First-principles data

An O atom (bonded to 1 In, 1 Ga and 2 Zn at 1.87 to 2.39 Å) in a-InGaZnO4 cooled at a rate of 270 × 10¹² K/s (quenched sample no. 2, free of defects) was studied in r²SCAN (remark: such values missed their lab check; a learned potential made the glass), where its electric quadrupole coupling constant C_Q of the O-17 nucleus equals 1.75 MHz and its EFG asymmetry parameter η equals 0.59.